| Compound | Space group | Functional | Bulk elastic modulus [GPa] |
|---|---|---|---|
| Cs2YBiS4 | P2/m | r²SCAN | 43 |